Computed values

With r2SCAN, we obtain for a Zn atom (bonded to 4 O and 1 H; to 4 O without the defect; 2.16 Å from the defect) at interstitial H (charge -1; as H on metal; nearest metals Zn at 1.7 Å, Zn at 2.0 Å, Zn at 2.2 Å, Zn at 3.0 Å and Ga at 3.2 Å) in non-crystalline Ga-Zn oxide of metal composition Ga:Zn = 1:5 (remark: such values missed their lab check; a learned potential made the glass; usually not the lowest form at this charge) a QCC C_Q for Zn-67 of 17.2 MHz and an electric-field-gradient (EFG) asymmetry η of 0.66. With PBE0-D3(BJ)//ωB97X-D3(BJ), we obtain for the vapor-phase elimination of atomic F from HfF₄(PH₃) to give HfF₃(PH₃) (remark: not checked against measurements) a BDE at 0 K of 6.77 eV. Calculations on gaseous MoO2Cl(OtBu) (name: (tert-butoxo)chlorodioxomolybdenum) with ωB97M-V//ωB97X-D3(BJ) (remark: not checked against measurements) yield a vertical ionization potential of 10.97 eV, a first adiabatic ionization energy of 10.04 eV, an electron affinity (vertical) of 1.06 eV, an adiabatic electron affinity (AEA) of 2.03 eV and an anion VDE of 2.76 eV. With harmonic transition-state theory on rev-vdW-DF2, we obtain for the reaction RuO(chd)* → RuO* + chd* on Ru(10-15) (chd: 1,3-cyclohexadiene) (remark: this method missed its lab check on barriers) a 200 °C forward rate constant, log10(k/s⁻¹) of 7.3, a 300 °C forward rate constant, log10(k/s⁻¹) of 8.3, a 400 °C forward rate constant, log10(k/s⁻¹) of 9.1 and a log10 of the reverse rate coefficient in s⁻¹ per surface site at 300 °C, for unit coverages of the reacting species of 4.2.